{"compound": "ilmenite-type zinc metatitanate", "space_group": "R-3", "method": "Boltzmann equation in r2SCAN+U+rVV10", "share of the lattice thermal conductivity that is tunnelling between modes at 300 K by the Boltzmann equation in r2SCAN+U [%]": 7.28, "lattice thermal conductivity in its worst direction at 300 K by the Boltzmann equation in r2SCAN+U [W/(m K)]": 6.21, "ratio of the best direction's lattice thermal conductivity to the worst's at 300 K by the Boltzmann equation in r2SCAN+U": 1.20, "mean width of the phonons, as a share of their frequency, at 300 K by the Boltzmann equation in r2SCAN+U [%]": 2.84, "mean lattice thermal conductivity in r2SCAN+U with dispersion forces at 300 K [W/(m K)]": 7.04}
{"compound": "orthorhombic K2SiAs2(010) slab", "space_group": "Ibam", "method": "r²SCAN", "surface energy [J/m2]": 0.21}
{"compound": "MgHg2Te3", "space_group": "Cc", "system": "temperature: 300, mass of: Mg, mass: 200.6", "method": "Boltzmann equation in r2SCAN, with Mg's mass set to 200.6", "share of the heat-carrying phonons' scattering that is by four-phonon collisions at 300 K by the Boltzmann equation in r2SCAN, with one element's mass changed [%]": 37.5, "free path beyond which half of the heat is carried at 300 K by the Boltzmann equation in r2SCAN, with one element's mass changed [nm]": 27.4, "lattice thermal conductivity along a at 300 K by the Boltzmann equation in r2SCAN, with one element's mass changed [W/(m K)]": 0.79, "lattice thermal conductivity along b at 300 K by the Boltzmann equation in r2SCAN, with one element's mass changed [W/(m K)]": 0.66, "lattice thermal conductivity along c at 300 K by the Boltzmann equation in r2SCAN, with one element's mass changed [W/(m K)]": 0.78}
{"compound": "CuCrO4", "space_group": "Cmcm", "method": "r2SCAN+U", "theoretical least direct gap [eV]": 1.77}
{"compound": "Cs5BiO", "space_group": "Immm", "method": "HSE06", "least vertical distance from the electrons' band to the next, near its edge, in HSE06, up to 5 eV [eV]": 1.30}
{"compound": "Ba4HfO6", "space_group": "R-3c", "system": "temperature: 300", "method": "HSE06", "lattice thermal conductivity along c at 300 K by the Boltzmann equation in HSE06 [W/(m K)]": 2.57}
{"compound": "tetragonal Sc3Mg2Zr", "space_group": "P4/mmm", "method": "r²SCAN", "shear modulus [GPa]": 33, "Young's modulus [GPa]": 83}
{"compound": "K2CuTaSe4", "space_group": "Fddd", "method": "r2SCAN+rVV10", "magnetic moment [μB/atom]": 0.00}